{"formula": "amorphous SiO2 with 4.1 OH/nm²", "case": "HfI4 adsorbed on a full inhibitor layer of acetic acid (bound by AcOH + OH* → C2H3O2* + H2O; 3.4 per nm²), less one molecule per cell,, at a gas pressure of 10 Pa, in a 1.45 nm² simulation cell", "xc": "transition-state theory on rev-vdW-DF2//r2SCAN+rVV10", "remark": "not checked against measurements; one patch of a glass that a learned potential made; the slab has a lower form; with estimated vibrations", "log10 of the equilibrium fractional coverage by the intact molecule, ignoring reactions (250 °C)": -3.2}